## m-O2Zr, Mo-for-Zr substitution (Mo_Zr), charge 0, spin 1, about C1 symmetry, nucleus: Zr with 7 O at 2.05 to 2.28 Å, 3.43 Å from the atom with the most spin
DD-PBE0 on HSE06 geometries results
remark: hardly checked against measurements for such a metal; the isotropic part is numerically unsure by about 3 MHz; the isotropic part lacks core polarization
⁹¹Zr isotropic hyperfine coupling constant: -4.74 MHz